Computed values

Formula, Space group, System, Method, a-axis length [angstrom], Mean distance between the dopant and its 12 nearest neighbours [angstrom], Change in average atomic volume [%]
Ni3In, Pm-3m, "Au substituting for Ni, 1 in 24", r2SCAN, 3.721, 2.700, 1.857